Computed values

fluorite-type PtAl2, Ge dopant on a Pt site (GePt), substituted fraction x = 1/16 / PBEsol (remark: doubtful) / substitution energy: 1.83 eV
MoCr2(10-10) slab (P63/mmc), film 12.4 angstroms in thickness / MACE-MPA-0 (machine-learned potential) / surface energy: 2.80 J/m²
Ta6CrGa (Pm-3) / HSE06 / calculated band gap: 0.00 eV
Mg2Zn5FeSe4Te4 (P3m1), distant dopant pair / r2SCAN / net spin moment of the cell: 8 μB / largest spin moment on one atom: 3.466 μB
IrSbP(001) slab (P21/c), film 11.5 angstroms in thickness / r2SCAN / work function: 4.79 eV
Sr2GeO4 (I4/mmm), neutral Ge interstitial, 35-atom cell / AK13 / calculated widest gap near the Fermi level: 1.995 eV / calculated gap between filled and empty levels: 1.995 eV
Ca6SeTe4S (C2/m) / r2SCAN / density: 3.985 g/cm³ / mean distance to the nearest neighbour: 3.025 Å / lattice constant a: 7.612 Å / lattice constant b: 13.20 Å / lattice constant c: 7.611 Å / β of the conventional cell: 110.0 °
UV2O6(11-20) slab (P-31m), film 4.9 angstroms in thickness / PBEsol+SOC / net moment: 0.02 μB per atom
Cu2ZnGeTe4 (I-4) / PBE0+SOC (remark: doubtful) / calculated widest gap near the Fermi level: 1.091 eV
SrMgGe(001) slab (Pnma), film 12.7 angstroms in thickness / r2SCAN / ionization potential: 2.27 eV
PrAsTe (Pnma) / PBEsol / largest spin moment on one atom: 1.992 μB
Ag2AsS3 (Imm2), (010) surface, 22.8 Å film / LDA / work function: 5.67 eV
Ir5Co (P-62m) / PBEsol (remark: not the ground state) / bulk modulus: 349 GPa
Ba3WO6(010) slab (C2/m), film 12.1 angstroms in thickness / PET-MAD-S 1.6 (machine-learned potential) / surface energy: 0.74 J/m²
Au2Al(010) slab (Cmc21), film 4.4 angstroms in thickness / HISS / work function: 4.60 eV
Hf3ZrCN2 (R3m), Cl dopant on a N site (ClN) (next to 6 Hf), substituted fraction x = 1/8 / PBEsol / substitution energy: 3.51 eV
MgCd2Cl6 (C2/m), freestanding sheet, 1 layer thick / HSEsol / ionization potential: 8.91 eV
rhombohedral HoOF(10-11) slab, film 6.4 angstroms in thickness / PBEsol / ionization potential: 5.83 eV
B2AsP (P-4m2), neutral B vacancy (VB), relative to the pure elements, supercell of 32 atoms / PBEsol / defect formation energy: 2.97 eV
Sc3In2Se6(010) slab (C2/m), film 17.3 angstroms in thickness / PBEsol / surface energy: 0.79 J/m²
MnRhCoSi (F-43m), (110) surface, 4.1 Å film / r2SCAN (remark: doubtful: it includes the strain energy of another functional's geometry) / surface energy: 1.97 J/m²
Co2Pd3Ni(11-20) slab (P3m1), film 5.3 angstroms in thickness / r2SCAN / work function: 4.74 eV
CrZrTaC3 (Imm2), N dopant on a C site (NC) (site 1 of 3), substituted fraction x = 1/15 / PBEsol / lattice constant a: 3.141 Å / lattice constant b: 4.449 Å / lattice constant c: 9.288 Å / mean distance from the doped site to its 6 nearest neighbours: 2.243 Å / change in volume per atom: 0.017 %
Cd5S3Se2 (Cm) / HSE06@PBE / calculated band gap: 1.63 eV
Rb2NaIrBr6(11-20) slab (P-3m1), film 11.0 angstroms in thickness / MS0 (remark: doubtful: it includes the strain energy of another functional's geometry) / surface energy: 0.14 J/m²
La2Pd4Pt2Ga (C2/m) / MACE-MPA-0 (machine-learned potential) / transverse speed of sound in a polycrystal: 1.774 km/s / elastic Debye temperature: 220.7 K
fluorite-type PtSn2(110) slab (Fm-3m), film 11.4 angstroms in thickness / r²SCAN+SOC / density of states within about 0.2 eV of the Fermi level: 0.402 states/eV per atom
Ca2AsH (Cmcm) / B3LYP+SOC / calculated widest gap near the Fermi level: 2.240 eV / calculated gap between filled and empty levels: 2.240 eV
Hf2W10Mo9C21 (P-62m), far pair / HSE06 (remark: doubtful: it includes the strain energy of another functional's geometry) / interaction energy of the pair (negative for attraction): -0.016 eV
FeCoNi(110) slab (P4/mmm), film 5.2 angstroms in thickness / optPBE-vdW / net moment: 1.76 μB per atom
delafossite AgInO2, Tl dopant on an In site (TlIn), substituted fraction x = 1/7 / rev-vdW-DF2 (remark: doubtful: it includes the strain energy of another functional's geometry) / substitution energy: 2.47 eV
Ga7N2P2As3 (P1), neutral N-on-P antisite defect (NP) (site 1 of 2), relative to the pure elements, supercell of 28 atoms / PBEsol / defect formation energy: 0.52 eV